Calculated properties

When the reaction N-H* + SiH3(NSi2H6) → N-SiH3* + disilazane (first ligand exchange) on β-Si3N4(0001), surface coverage 6.0 NH2 nm⁻² and 6.0 NH nm⁻² (in-plane supercell area 1.50 nm²) is calculated with transition-state theory on HSE06-D3(BJ)//r2SCAN+rVV10 (remark: r2SCAN+rVV10 missed its lab check on barriers; a higher saddle may lie on the way; a lower path may exist), the common logarithm of the barrier-crossing frequency per free site, in s⁻¹, from the gas at 1 Torr and 100 °C is -4.7, the common logarithm of the barrier-crossing frequency per free site, in s⁻¹, from the gas at 1 Torr and 200 °C is -3.9, the common logarithm of the barrier-crossing frequency per free site, in s⁻¹, from the gas at 1 Torr and 300 °C is -3.3, the common logarithm of the barrier-crossing frequency per free site, in s⁻¹, from the gas at 1 Torr and 400 °C is -2.9, the log10 of the rate constant in s⁻¹ from the adsorbed state at 100 °C is 0.0 and the log10 of the rate constant in s⁻¹ from the adsorbed state at 200 °C is 2.4.
When the etch step H2O2(g) → H2O (near the surface, with no covalent bond to it) + O (on its neighbour Si and a further Si), with the surface's Si-Si parted (the first reaction of H2O2 near the Ge-Si back bond of (*Si)2(*SiH)GeH) on Si0.5Ge0.5(100)(2×1) with one H per dimer atom (at a site where one Si atom starts bonded to Si at 2.35, Ge at 2.38, Ge at 2.40, Ge at 2.41 Å, 1.22 nm² cell) is calculated with transition-state theory on RPBE//r2SCAN+rVV10 (remark: r2SCAN+rVV10 missed its lab check on barriers; another bond may react more easily; one random arrangement of the alloy), the log10 of the gas-surface reaction rate per open site in s⁻¹ at 1 Torr and 25 °C, gas phase as the initial state is -12.0, the log10 of the gas-surface reaction rate per open site in s⁻¹ at 1 Torr and 250 °C, gas phase as the initial state is -5.8 and the log10 of the gas-surface reaction rate per open site in s⁻¹ at 1 Torr and 600 °C, gas phase as the initial state is -2.3.
We ran transition-state theory on r2SCAN+rVV10 on the reaction PH3(g) + CH3* → PH2* + CH4(g) (exchange with a surface group; the molecule's H atom bonds to the surface group's C atom, and the rest of the molecule stays on the surface) at a surface Ga atom at the trench's edge on otherwise clean GaAs(001)-β2(2×4) (a neighbouring As bears H, 2.55 nm² cell) (remark: not checked against measurements) and found that its common logarithm of the barrier-crossing frequency per free site, in s⁻¹, from the gas at 1 Torr and 400 °C is -3.6, its common logarithm of the barrier-crossing frequency per free site, in s⁻¹, from the gas at 1 Torr and 550 °C is -2.5, its common logarithm of the barrier-crossing frequency per free site, in s⁻¹, from the gas at 1 Torr and 700 °C is -1.7, its log10 of the rate constant in s⁻¹ from the adsorbed state at 400 °C is 1.1, its log10 of the rate constant in s⁻¹ from the adsorbed state at 550 °C is 3.1 and its log10 of the rate constant in s⁻¹ from the adsorbed state at 700 °C is 4.5.
When the reaction SiH3CH3(g) → SiH2CH3* + H* (dissociative adsorption) at the two atoms of one dimer (bare Si and bare Si) on clean, fully strained Si0.25Ge0.75(001)-2×1, lattice-matched in plane to Si (strain −3.0%) (in-plane supercell area 2.36 nm²) is calculated with transition-state theory on RPBE//r2SCAN+rVV10 (remark: r2SCAN+rVV10 missed its lab check on barriers; one random arrangement of the alloy), the common logarithm of the barrier-crossing frequency per free site, in s⁻¹, from the gas at 1 Torr and 300 °C is -2.5, the common logarithm of the barrier-crossing frequency per free site, in s⁻¹, from the gas at 1 Torr and 400 °C is -1.9 and the common logarithm of the barrier-crossing frequency per free site, in s⁻¹, from the gas at 1 Torr and 500 °C is -1.4.
We ran transition-state theory on HSE06-D3(BJ)//r2SCAN+rVV10 with a ωB97M-V cluster correction on the etch step (*O)2(*S)SiF + H2O(g) → (*O)2SiF(OH) + *SH (H2O breaking the Si-S back bond; S in place of one of the site's O neighbours) on (101)-oriented α-cristobalite SiO2 with 4.9 single surface silanol groups per square nanometer (A_cell = 1.63 nm²) (remark: r2SCAN+rVV10 missed its lab check on barriers) and found that its log10 of the elementary-step rate per free surface site in s⁻¹ from the gas at p = 1 Torr and T = 25 °C is -17.9, its log10 of the elementary-step rate per free surface site in s⁻¹ from the gas at p = 1 Torr and T = 250 °C is -9.4, its log10 of the elementary-step rate per free surface site in s⁻¹ from the gas at p = 1 Torr and T = 600 °C is -4.7, its log10 of the rate constant in s⁻¹ for reaction from the adsorbed state at 25 °C is -16.2, its log10 of the rate constant in s⁻¹ for reaction from the adsorbed state at 250 °C is -4.0 and its log10 of the rate constant in s⁻¹ for reaction from the adsorbed state at 600 °C is 2.5.
When the etch step (*Si)SiF3 + HF(g) → *SiH + SiF4(g) (HF breaking the last Si-Si back bond; once the site has reacted with 2 F2) on F-terminated Si(110) (one F per surface Si atom) (A_cell = 1.25 nm²) is calculated with transition-state theory on HSE06-D3(BJ)//r2SCAN+rVV10 (remark: r2SCAN+rVV10 missed its lab check on barriers; a higher saddle may lie on the way; a lower path may exist), the log10 of the elementary-step rate per free surface site in s⁻¹ from the gas at p = 1 Torr and T = 25 °C is -26.0, the log10 of the elementary-step rate per free surface site in s⁻¹ from the gas at p = 1 Torr and T = 250 °C is -13.8, the log10 of the elementary-step rate per free surface site in s⁻¹ from the gas at p = 1 Torr and T = 600 °C is -7.2 and the log10 of the rate constant in s⁻¹ for reaction from the adsorbed state at 25 °C is -19.3.
When the etch step (*C)SiH3 + H(g) → *C• + SiH4(g) (H• breaking the last Si-C back bond, from the Si side; once the site has reacted with 2 H2) on H-terminated 4H-SiC(0001) (one H per surface Si atom) (A_cell = 0.98 nm²) is calculated with transition-state theory on RPBE//r2SCAN+rVV10 (remark: r2SCAN+rVV10 missed its lab check on barriers; a lower path may exist; on the hexagonally stacked one of this polytype's two terraces; other bonds change too; semilocal DFT tends to lower or remove radicals' barriers), the log10 of the elementary-step rate per free surface site in s⁻¹ from the gas at p = 1 Torr and T = 25 °C is 3.9, the log10 of the elementary-step rate per free surface site in s⁻¹ from the gas at p = 1 Torr and T = 250 °C is 4.6 and the log10 of the elementary-step rate per free surface site in s⁻¹ from the gas at p = 1 Torr and T = 600 °C is 5.0.
When the reaction O-HfCl3* + H2O → O-HfCl2(OH)* + HCl (co-reactant's ligand exchange; following O-H* + HfCl4 → O-HfCl3* + HCl; the grafted Hf is bonded to one O and one OH of the surface) on amorphous HfO2 with 6.7 OH per nm² (1.19 nm² cell) is calculated with transition-state theory on r2SCAN+rVV10 (remark: this method missed its lab check on barriers; one patch of a glass that a learned potential made; the barrier may be largely the molecule's release from another site; the products lie above the transition state), the common logarithm of the barrier-crossing frequency per free site, in s⁻¹, from the gas at 1 Torr and 200 °C is 1.6, the common logarithm of the barrier-crossing frequency per free site, in s⁻¹, from the gas at 1 Torr and 300 °C is 1.7, the common logarithm of the barrier-crossing frequency per free site, in s⁻¹, from the gas at 1 Torr and 400 °C is 1.8, the log10 of the rate constant in s⁻¹ from the adsorbed state at 100 °C is 0.3, the log10 of the rate constant in s⁻¹ from the adsorbed state at 200 °C is 2.9 and the log10 of the rate constant in s⁻¹ from the adsorbed state at 300 °C is 4.5.
When the etch step (*Ge)2(*GeH)GeH + HCl(g) → (*Ge)2(*GeH)GeCl + H2(g) (HCl replacing H) on Ge(100)-2×1 with the dangling bond of every dimer atom saturated by one H (A_cell = 1.28 nm²) is calculated with transition-state theory on rev-vdW-DF2//r2SCAN+rVV10 (remark: r2SCAN+rVV10 missed its lab check on barriers), the log10 of the elementary-step rate per free surface site in s⁻¹ from the gas at p = 1 Torr and T = 25 °C is -10.0, the log10 of the elementary-step rate per free surface site in s⁻¹ from the gas at p = 1 Torr and T = 250 °C is -4.0, the log10 of the elementary-step rate per free surface site in s⁻¹ from the gas at p = 1 Torr and T = 600 °C is -0.7, the log10 of the rate constant in s⁻¹ for reaction from the adsorbed state at 25 °C is -4.0 and the log10 of the rate constant in s⁻¹ for reaction from the adsorbed state at 250 °C is 3.2.
When the etch step *AlF3 + HCl(g) → *AlF3-Cl + H (on 1 O) (HCl splitting its H-Cl bond) on fluorinated α-Al2O3(0001), with 15.3 bridging F per nm² (1.37 nm² slab cell) is calculated with transition-state theory on HSE06-D3(BJ)//r2SCAN+rVV10 (remark: not checked against measurements; a lower path may exist; a surface atom is also pulled from its site), the log10 of the gas-surface reaction rate per open site in s⁻¹ at 1 Torr and 25 °C, gas phase as the initial state is -72.0, the log10 of the gas-surface reaction rate per open site in s⁻¹ at 1 Torr and 250 °C, gas phase as the initial state is -39.9, the log10 of the gas-surface reaction rate per open site in s⁻¹ at 1 Torr and 600 °C, gas phase as the initial state is -22.7, the log10 of the rate constant (s⁻¹) from the adsorbed state at 25 °C is -66.1 and the log10 of the rate constant (s⁻¹) from the adsorbed state at 250 °C is -33.0.
We ran transition-state theory on r2SCAN+rVV10 on the reaction N-AlMe(OiPr)* + H → N-Al(OiPr)* + CH4 (ligand's removal by a hydrogen atom; following N-H* + AlMe2(OiPr) → N-AlMe(OiPr)* + CH4; the grafted Al is bonded to one N and one NH2 of the surface) on AlN(10-10) surface terminated by one NH2 per top-layer Al and one H per top-layer N (in-plane supercell area 0.93 nm²) (remark: not checked against measurements) and found that its common logarithm of the barrier-crossing frequency per free site, in s⁻¹, from the gas at 1 Torr and 100 °C is -4.7, its common logarithm of the barrier-crossing frequency per free site, in s⁻¹, from the gas at 1 Torr and 200 °C is -2.7, its common logarithm of the barrier-crossing frequency per free site, in s⁻¹, from the gas at 1 Torr and 300 °C is -1.3, its common logarithm of the barrier-crossing frequency per free site, in s⁻¹, from the gas at 1 Torr and 400 °C is -0.4, its log10 of the rate constant in s⁻¹ from the adsorbed state at 100 °C is 0.3 and its log10 of the rate constant in s⁻¹ from the adsorbed state at 200 °C is 3.0.
We ran transition-state theory on r2SCAN+rVV10 on the ligand transfer F* + BCl3 → Cl* + BFCl2, which hands Cl to a top Zr atom (originally bonded to 6 F) on β-ZrF4 (-111) surface (1.80 nm² slab cell) (remark: this method missed its lab check on barriers) and found that its log10 of the gas-surface reaction rate per open site in s⁻¹ at 1 Torr and 150 °C, gas phase as the initial state is 1.4, its log10 of the gas-surface reaction rate per open site in s⁻¹ at 1 Torr and 250 °C, gas phase as the initial state is 1.4, its log10 of the gas-surface reaction rate per open site in s⁻¹ at 1 Torr and 350 °C, gas phase as the initial state is 1.4, its log10 of the rate constant (s⁻¹) from the adsorbed state at 150 °C is 6.6, its log10 of the rate constant (s⁻¹) from the adsorbed state at 250 °C is 7.6 and its log10 of the rate constant (s⁻¹) from the adsorbed state at 350 °C is 8.2.